According to PBEsol, tetragonal EuIn2Ir4Ge4 (100) (I-42m, No. 121) (10.4 Å film) has a surface energy of 2.0 J/m².
According to PBEsol, tetragonal Rb2MgCl2Br2 (100) (I4/mmm, No. 139) (10.0 Å film) has a surface energy of 0.2 J/m².